Q: What does r²SCAN give for Ru5ZnSn4 (space group P4/mmm)?
A: The elastic shear modulus is 79 GPa and the elastic modulus (E) is 208 GPa.

Task: estimate the r²SCAN+rVV10 result for trigonal Ca2Bi2Se5 (space group P-3m1).
Answer: elastic shear modulus 24 GPa and elastic modulus (E) 60 GPa

Task: estimate the r²SCAN result for triclinic Sr16V12O39 (space group P1).
Answer: elastic shear modulus 88 GPa and elastic modulus (E) 221 GPa

Q: What does r²SCAN give for LN-type ZnTiO3?
A: The elastic shear modulus is 79 GPa and the elastic modulus (E) is 208 GPa.

Task: estimate the r²SCAN result for Nb4VZnSb2 (space group I4/mcm).
Answer: elastic shear modulus 89 GPa and elastic modulus (E) 225 GPa

Q: What does r²SCAN+U+rVV10 give for trigonal Cu3Mg(OH)6Cl2 (space group P-3m1)?
A: The elastic shear modulus is 29 GPa and the elastic modulus (E) is 74 GPa.

Q: What does r²SCAN give for cubic As5Se8 (space group F-43m)?
A: The elastic shear modulus is 6 GPa and the elastic modulus (E) is 16 GPa.

Task: estimate the r²SCAN result for orthorhombic Ba2Sb2O7 (space group Imma).
Answer: elastic shear modulus 76 GPa and elastic modulus (E) 193 GPa

Task: estimate the r²SCAN+rVV10 result for monoclinic KBa2I5 (space group P21/c).
Answer: elastic shear modulus 8 GPa and elastic modulus (E) 22 GPa

Task: estimate the r²SCAN result for Be2TeSe (space group I-42d).
Answer: elastic shear modulus 49 GPa and elastic modulus (E) 119 GPa

Q: What does r²SCAN give for monoclinic TiNi6Zn5 (space group P2/m)?
A: The elastic shear modulus is 69 GPa and the elastic modulus (E) is 182 GPa.

Q: What does r²SCAN+rVV10 give for Hg8Cd7MoTe8Se8 (space group P1)?
A: The elastic shear modulus is 11 GPa and the elastic modulus (E) is 31 GPa.